First-principles data

crystal & symmetry & functional & volume [Å^3/atom] \\
\hline
AgNaS & #216 & mBEEF & 21 \\
AuV4 & #87 & r2SCAN meta-GGA & 14 \\
GaHg2AgS4 & #121 & r2SCAN0+SOC & 23 \\
Ga5In2P3As4 & #160 & r2SCAN meta-GGA & 23 \\